Within HSE06, TeSe2O6 (space group P21/c) is found to have a high-frequency dielectric constant of 4.43, an optical index n of 2.10, a birefringence magnitude of 0.250, a reflectivity below the band gap of 0.127 and an electronic polarizability volume of 18.9 Å³ per formula unit. Within HSE06, ZrNF (space group P21/c) is found to have a high-frequency dielectric constant of 5.15, an optical index n of 2.27, a birefringence magnitude of 0.606, a reflectivity below the band gap of 0.151 and an electronic polarizability volume of 5.26 Å³ per formula unit. tetragonal PdPr₂BaO₅ (space group P4/mbm, No. 127) was studied in r2SCAN, where its high-frequency dielectric constant equals 5.22, its ionic contribution to the dielectric constant equals 19.1, its optical index n equals 2.28, its birefringence magnitude equals 0.098, its reflectivity below the band gap equals 0.153 and its electronic polarizability volume equals 19.3 Å³ per formula unit. monoclinic Cu₂AsO₄Cl (space group P2₁/m, No. 11) was studied in r2SCAN and HSE06, where its high-frequency dielectric constant equals 3.63, its ionic contribution to the dielectric constant equals 4.06, its optical index n equals 1.90, its birefringence magnitude equals 0.078, its reflectivity below the band gap equals 0.097 and its electronic polarizability volume equals 12.5 Å³ per formula unit. NZP-type CdZr₄P₆O₂₄ was studied in r2SCAN, where its high-frequency dielectric constant equals 2.94, its ionic contribution to the dielectric constant equals 6.13, its optical index n equals 1.71, its birefringence magnitude equals 0.001, its reflectivity below the band gap equals 0.069 and its electronic polarizability volume equals 47.5 Å³ per formula unit. trirutile-type lithium hexafluorogermanate was studied in HSE06, where its high-frequency dielectric constant equals 2.02, its optical index n equals 1.42, its birefringence magnitude equals 0.012, its reflectivity below the band gap equals 0.030 and its electronic polarizability volume equals 5.51 Å³ per formula unit. Within HSE06, monoclinic MnZnF₄ (space group P2₁/c, No. 14) is found to have a high-frequency dielectric constant of 2.29, an optical index n of 1.51, a birefringence magnitude of 0.031, a reflectivity below the band gap of 0.042 and an electronic polarizability volume of 5.32 Å³ per formula unit. monoclinic MgCaLiSiN₃ (space group C2/m, No. 12) was studied in HSE06, where its high-frequency dielectric constant equals 4.27, its optical index n equals 2.07, its birefringence magnitude equals 0.054, its reflectivity below the band gap equals 0.121 and its electronic polarizability volume equals 10.1 Å³ per formula unit. Within r2SCAN+U and HSE06, monoclinic Y₃VO₈H₃ (space group P2₁/m, No. 11) is found to have a high-frequency dielectric constant of 3.59, an ionic contribution to the dielectric constant of 8.67, an optical index n of 1.90, a birefringence magnitude of 0.027, a reflectivity below the band gap of 0.096 and an electronic polarizability volume of 18.0 Å³ per formula unit. Within r2SCAN, AuOF (space group R-3) is found to have a high-frequency dielectric constant of 4.06, an ionic contribution to the dielectric constant of 0.91, an optical index n of 2.01, a birefringence magnitude of 0.049, a reflectivity below the band gap of 0.113 and an electronic polarizability volume of 6.45 Å³ per formula unit. Within r2SCAN, monoclinic MnLaSrN₄ (space group P2₁/m, No. 11) is found to have a high-frequency dielectric constant of 5.93, an ionic contribution to the dielectric constant of 12.3, an optical index n of 2.43, a birefringence magnitude of 0.265, a reflectivity below the band gap of 0.174 and an electronic polarizability volume of 16.3 Å³ per formula unit. elpasolite Rb2KGaF6 (space group Fm-3m) was studied in HSE06, where its high-frequency dielectric constant equals 2.00, its optical index n equals 1.42, its birefringence magnitude equals 0.000, its reflectivity below the band gap equals 0.030 and its electronic polarizability volume equals 10.2 Å³ per formula unit. Within r2SCAN+U and HSE06, monoclinic Ba₂MnO₆H₆ (space group P2₁/c, No. 14) is found to have a high-frequency dielectric constant of 2.94, an ionic contribution to the dielectric constant of 11.1, an optical index n of 1.72, a birefringence magnitude of 0.009, a reflectivity below the band gap of 0.069 and an electronic polarizability volume of 15.5 Å³ per formula unit. Within HSE06, Cu2O (space group I41/amd) is found to have a high-frequency dielectric constant of 9.02, an optical index n of 3.00, a birefringence magnitude of 0.291, a reflectivity below the band gap of 0.250 and an electronic polarizability volume of 6.04 Å³ per formula unit. Experimentally, Cu2O (Pn-3m) has an electronic permittivity of 6.25. Experimentally, Cu2O (cuprite, Pn-3m) has a refractive index of 2.849 (at 671 nm). Within HSE06, orthorhombic Sc₂PbS₄ (space group Pnma, No. 62) is found to have a high-frequency dielectric constant of 7.89, an optical index n of 2.81, a birefringence magnitude of 0.016, a reflectivity below the band gap of 0.226 and an electronic polarizability volume of 25.3 Å³ per formula unit. monoclinic MnAg₂F₅ (space group C2/c, No. 15) was studied in HSE06, where its high-frequency dielectric constant equals 2.76, its optical index n equals 1.66, its birefringence magnitude equals 0.080, its reflectivity below the band gap equals 0.062 and its electronic polarizability volume equals 9.78 Å³ per formula unit.